Simulation summary

Compound; Symmetry; System; Theory; Remark; Result
zircon-type ZrSiO₄; -; Rh_Zr center, with the pure elements as reservoirs; rev-vdW-DF2 with HSE06 band edges; not checked against measurements; "formation energy with Fermi level in mid gap 10.77 eV; most stable charge with Fermi level in mid gap -1 e"
zinc-blende gallium phosphide; -; Arᵢ center, with the pure elements as reservoirs; HSE06; "a lower state may be missing; not checked against measurements"; "formation energy with Fermi level in mid gap 5.99 eV; most stable charge with Fermi level in mid gap 0.00 e; formation energy with Fermi level at valence band top (charge +2) 4.64 eV; formation energy with Fermi level at valence band top (charge 0) 5.99 eV"
cubic Dy2O3; -; Fe on Dy's site, on the 8a site with 6 O neighbours at a mean 2.28 Å, with the pure elements as reservoirs; rev-vdW-DF2 with HSE06 band edges; "the guest's 4f shell is frozen; not checked against measurements"; "formation energy with Fermi level in mid gap 6.65 eV; most stable charge with Fermi level in mid gap 0.00 e"
Mg₃CdTe₄; No. 215; Au_Mg center, an ordered alloy, with the pure elements as reservoirs; rev-vdW-DF2 with HSE06 band edges; not checked against measurements; "formation energy with Fermi level in mid gap 2.49 eV; most stable charge with Fermi level in mid gap -1 e"
MgZnSe2; P-4m2; Mo on Mg's site, an ordered alloy, with the pure elements as reservoirs; rev-vdW-DF2 with HSE06 band edges; not checked against measurements; "formation energy with Fermi level in mid gap 4.43 eV; most stable charge with Fermi level in mid gap 1 e"
hexagonal lanthanum oxide; No. 164; Ptᵢ center, with the pure elements as reservoirs; r²SCAN with HSE06 band edges; "a lower state may be missing; not checked against measurements"; "formation energy with Fermi level in mid gap 3.89 eV; most stable charge with Fermi level in mid gap 0.00 e"
luzonite Ga₃AlAs₄; No. 215; Kᵢ center, an ordered alloy, with the pure elements as reservoirs; r²SCAN with HSE06 band edges; "a lower state may be missing; not checked against measurements"; "formation energy with Fermi level in mid gap 2.54 eV; most stable charge with Fermi level in mid gap 1 e"
Al2SbAs; P-4m2; Ca on Al's site, an ordered alloy, with the pure elements as reservoirs; HSE06; "a lower state may be missing; not checked against measurements"; "formation energy with Fermi level in mid gap 0.32 eV; most stable charge with Fermi level in mid gap -1 e; formation energy with Fermi level at valence band top (charge +1) 0.53 eV; formation energy with Fermi level at valence band top (charge -1) 0.99 eV"
2H-molybdenum disulfide; No. 194; Ce_Mo center, with the pure elements as reservoirs; HSE06; "a hybrid suits this metal reservoir poorly; not checked against measurements"; "formation energy with Fermi level in mid gap 0.10 eV; most stable charge with Fermi level in mid gap -1 e"
magnesium aluminate spinel; -; Au_Mg center, with the pure elements as reservoirs; HSE06; not checked against measurements; "formation energy with Fermi level in mid gap 8.32 eV; most stable charge with Fermi level in mid gap -1 e; formation energy with Fermi level at valence band top (charge +2) 5.85 eV; formation energy with Fermi level at valence band top (charge +1) 6.90 eV; formation energy with Fermi level at valence band top (charge 0) 8.68 eV; formation energy with Fermi level at valence band top (charge -1) 11.92 eV"
Al₄Sb₃As; No. 215; Ga_Al center, an ordered alloy, with the pure elements as reservoirs; rev-vdW-DF2 with HSE06 band edges; not checked against measurements; "formation energy with Fermi level in mid gap 0.18 eV; most stable charge with Fermi level in mid gap 0.00 e"
ScAl7N8; Cm; Sr on Al's site, an ordered alloy, on the 2a site with 4 N neighbours at a mean 1.91 Å, with the pure elements as reservoirs; HSE06; not checked against measurements; "formation energy with Fermi level in mid gap 3.91 eV; most stable charge with Fermi level in mid gap -1 e; formation energy with Fermi level at valence band top (charge 0) 5.30 eV; formation energy with Fermi level at valence band top (charge -1) 6.59 eV"
rhombohedral Bi2Te3; R-3m; Pb on Bi's site, with the pure elements as reservoirs; rev-vdW-DF2 with HSE06 band edges; not checked against measurements; "formation energy with Fermi level in mid gap -0.07 eV; most stable charge with Fermi level in mid gap -1 e"
Al₇BN₈; No. 8; Sc_Al center, an ordered alloy, on the 4b site with 4 N neighbours at a mean 1.90 Å, with the pure elements as reservoirs; rev-vdW-DF2 with HSE06 band edges; not checked against measurements; "formation energy with Fermi level in mid gap 0.17 eV; most stable charge with Fermi level in mid gap 0.00 e"
ordered inverse spinel zinc orthostannate; No. 91; Si_Sn center, with the pure elements as reservoirs; HSE06; not checked against measurements; "formation energy with Fermi level in mid gap -2.75 eV; most stable charge with Fermi level in mid gap 0.00 e; formation energy with Fermi level at valence band top (charge 0) -2.75 eV"
Ga₇AlAs₈; No. 216; Mo_Al center, an ordered alloy, with the pure elements as reservoirs; HSE06; "a hybrid suits this metal reservoir poorly; not checked against measurements"; "formation energy with Fermi level in mid gap 3.04 eV; most stable charge with Fermi level in mid gap 1 e; formation energy with Fermi level at valence band top (charge +1) 2.30 eV; formation energy with Fermi level at valence band top (charge 0) 3.25 eV; formation energy with Fermi level at valence band top (charge -1) 4.43 eV"
2H-molybdenum ditelluride; -; Na_Mo center, with the pure elements as reservoirs; HSE06; "a hybrid suits this metal reservoir poorly; not checked against measurements"; "formation energy with Fermi level in mid gap 3.18 eV; most stable charge with Fermi level in mid gap -1 e; formation energy with Fermi level at valence band top (charge 0) 3.45 eV; formation energy with Fermi level at valence band top (charge -1) 3.78 eV; formation energy with Fermi level at valence band top (charge -2) 4.43 eV"
galena (lead sulfide); -; Siᵢ center, with the pure elements as reservoirs; rev-vdW-DF2 with HSE06 band edges; "a lower state may be missing; not checked against measurements"; "formation energy with Fermi level in mid gap 1.64 eV; most stable charge with Fermi level in mid gap 4 e"
In₃AlAs₄; No. 215; Rh_Al center, an ordered alloy, with the pure elements as reservoirs; HSE06; "a hybrid suits this metal reservoir poorly; not checked against measurements"; "formation energy with Fermi level in mid gap 2.10 eV; most stable charge with Fermi level in mid gap 0.00 e; formation energy with Fermi level at valence band top (charge +2) 1.54 eV; formation energy with Fermi level at valence band top (charge +1) 1.66 eV; formation energy with Fermi level at valence band top (charge 0) 2.10 eV; formation energy with Fermi level at valence band top (charge -1) 2.81 eV"
Ge₄SeS₃; No. 2; Ir_Ge center, an ordered alloy, on the 2i site with 2 S + 1 Se neighbours at a mean 2.48 Å, with the pure elements as reservoirs; r²SCAN+rVV10 with HSE06 band edges; not checked against measurements; "formation energy with Fermi level in mid gap 0.89 eV; most stable charge with Fermi level in mid gap -1 e"
Ga3AlP4; P-43m; C on Al's site, an ordered alloy, with the pure elements as reservoirs; r²SCAN with HSE06 band edges; not checked against measurements; "formation energy with Fermi level in mid gap 5.03 eV; most stable charge with Fermi level in mid gap 1 e"
GeAsSe; Pnna; interstitial Au, with the pure elements as reservoirs; HSE06; "a lower state may be missing; not checked against measurements"; "formation energy with Fermi level in mid gap 0.75 eV; most stable charge with Fermi level in mid gap 1 e; formation energy with Fermi level at valence band top (charge +1) -0.40 eV; formation energy with Fermi level at valence band top (charge -1) 3.44 eV"
InAlP2; P-4m2; Ag on In's site, with the pure elements as reservoirs; HSE06; not checked against measurements; "formation energy with Fermi level in mid gap 2.12 eV; most stable charge with Fermi level in mid gap -2 e; formation energy with Fermi level at valence band top (charge +1) 2.75 eV; formation energy with Fermi level at valence band top (charge 0) 2.86 eV; formation energy with Fermi level at valence band top (charge -1) 3.37 eV; formation energy with Fermi level at valence band top (charge -2) 4.38 eV"
cubic strontium titanate; -; Br_O center, with the pure elements as reservoirs; r²SCAN with HSE06 band edges; "not converged with the cell's size; not checked against measurements"; "formation energy with Fermi level in mid gap 4.24 eV; most stable charge with Fermi level in mid gap 1 e"
rhombohedral barium titanate; No. 160; Fe_Ti center, with the pure elements as reservoirs; rev-vdW-DF2 with HSE06 band edges; not checked against measurements; "formation energy with Fermi level in mid gap 6.21 eV; most stable charge with Fermi level in mid gap -1 e"
cristobalite-like germanium diselenide; No. 122; Ptᵢ center, with the pure elements as reservoirs; rev-vdW-DF2 with HSE06 band edges; "a lower state may be missing; not checked against measurements"; "formation energy with Fermi level in mid gap 0.55 eV; most stable charge with Fermi level in mid gap 0.00 e"
ferroelectric LiTaO3; R3c; Br on O's site, with the pure elements as reservoirs; HSE06; not checked against measurements; "formation energy with Fermi level in mid gap 3.83 eV; most stable charge with Fermi level in mid gap 1 e; formation energy with Fermi level at valence band top (charge +3) -1.83 eV; formation energy with Fermi level at valence band top (charge +1) 1.12 eV; formation energy with Fermi level at valence band top (charge 0) 6.30 eV"
InAl₃As₄; No. 215; Pt_In center, an ordered alloy, with the pure elements as reservoirs; rev-vdW-DF2 with HSE06 band edges; not checked against measurements; "formation energy with Fermi level in mid gap 1.84 eV; most stable charge with Fermi level in mid gap 0.00 e"
MgZn₇Se₈; No. 216; Clᵢ center, an ordered alloy, with the pure elements as reservoirs; HSE06; "a lower state may be missing; not checked against measurements"; "formation energy with Fermi level in mid gap 1.48 eV; most stable charge with Fermi level in mid gap 1 e; formation energy with Fermi level at valence band top (charge +1) 0.23 eV; formation energy with Fermi level at valence band top (charge -1) 3.03 eV"
InAl₃P₄; No. 215; Ti_Al center, an ordered alloy, with the pure elements as reservoirs; rev-vdW-DF2 with HSE06 band edges; not checked against measurements; "formation energy with Fermi level in mid gap 0.91 eV; most stable charge with Fermi level in mid gap 1 e"
c-boron arsenide; -; Pdᵢ center, with the pure elements as reservoirs; rev-vdW-DF2 with HSE06 band edges; "a lower state may be missing; not checked against measurements"; "formation energy with Fermi level in mid gap 4.41 eV; most stable charge with Fermi level in mid gap 0.00 e"
As2Se3; C2/m; Ag on As's site, on the 4i site with 6 Se neighbours at a mean 2.68 Å, with the pure elements as reservoirs; rev-vdW-DF2 with HSE06 band edges; not checked against measurements; "formation energy with Fermi level in mid gap 0.87 eV; most stable charge with Fermi level in mid gap -2 e"